hexagonal Pd2AsTe(11-20) slab in P-6m2, slab thickness = 7.9 Å; PBEsol; workfunction: 4.8 eV
monoclinic SnSi2Ge3(100) slab in C2/m, H-terminated 17.2 Å slab; PBEsol; electron affinity (EA): 3.9 eV
tetragonal scandium niobium silicide (ScNbSi) in P4/nmm; PBEsol+DMFT; highest long-lived on-site d-electron moment in the paramagnetic (PM) phase: 0.108 μB; largest instantaneous d-shell magnetic moment: 1.722 μB; quasiparticle mass enhancement factor m*/mb: 1.036
Rb2NaHgF6 in I4/m, (100) surface, 9.2 Å film; vdW-DF3-opt2; density of states N(E) averaged over approximately EF ± 0.2 eV: 0.935 states/eV per atom
cubic V-Ni-Al compound VNi2Al(110) slab in Fm-3m, slab thickness = 4.1 Å; PBEsol; workfunction: 4.8 eV
HfZr3WC5 in R3m, neutral Zr vacancy (site 1 of 3), 30-atom cell; r2SCAN; density of states N(E) averaged over approximately EF ± 0.4 eV: 0.376 states/eV per atom
NbNiSi in Pnma, (001) surface, 14.0 Å film; SG4; workfunction: 4.0 eV
cubic magnesium thallium fluoride (MgTlF3) in Pm-3m, Zn_Tl defect, sublattice concentration 1/8; r2SCAN; net spin magnetic moment per cell: 1 μB; maximum spin magnetic moment on a single atom: 0.344 μB
trigonal LaPbSbO6(11-20) slab in P312, slab thickness = 8.2 Å; r2SCAN+rVV10; E_vac − E_VBM: 7.1 eV
triclinic CaGe2O5, Rh_Ge defect (site 1 of 3), sublattice concentration 1/8; PET-OMat-S (machine-learned potential); substitution energy E_sub: 3.1 eV
hexagonal strontium palladium arsenide (SrPdAs) in P63/mmc, (11-20) surface, slab thickness = 4.2 Å; r2SCAN; workfunction: 3.9 eV
La2OSe2 in Cmc21, (100) surface, 8.3 Å film; r2SCAN+rVV10; electron affinity (EA): 2.4 eV
monoclinic hafnium titanium niobium telluride (HfTiNbTe6) in Cm; r2SCAN+D3(BJ); bulk modulus B0: 29 GPa
SrAg6Sn2 in P4/mmm, Pd substituting for Ag (14-fold site), 1 in 24; GAM (remark: doubtful: it includes the strain energy of another functional's geometry); substitution energy E_sub: -0.5 eV
orthorhombic Au-Al compound Au2Al(110) slab in Cmc21, slab thickness = 9.6 Å; AM05; density of states N(E) averaged over approximately EF ± 0.2 eV: 0.257 states/eV per atom
HfAuAl in P-6m2, (11-20) surface, 4.4 Å film; HSE06; density of states N(E) averaged over approximately EF ± 0.2 eV: 0.609 states/eV per atom